| compound | case | method | remark | result |
|---|---|---|---|---|
| a Si dangling bond (backed by three Si) near the interface of SiO2 on Si0.75Ge0.25(001) strained to Si | 0.8 Å into the Si0.75Ge0.25 from interface 2, total charge 0, reaction: Si• + HF → Si-F + H | HSE06 | one path at one site in one model; the released atom ends up bonded, not free; the products have a lower arrangement; not checked against measurements | energy of the final state relative to the neutral dangling bond alone and HF in the gas -0.23 eV |
| silicon dangling bond with two Si neighbors and one O neighbor, near the interface between Si(001) and HfSiO4 | 0.6 Å into the Si from interface 2, the lower (001) face of Si against HfSiO4, total charge 0, reaction: Si• + HF → Si-F + H | LC-ωPBE | one path at one site in one model; the released atom ends up bonded, not free; an end point may not be fully relaxed; not checked against measurements | energy of the final state relative to the neutral dangling bond alone and HF in the gas -0.77 eV; reaction energy from separated reactants to separated products -0.19 eV |